First-principles data

Rb2SbBr5 (No. 62), (201)-oriented surface | r2SCAN+rVV10 | surface energy 0.19 J m⁻²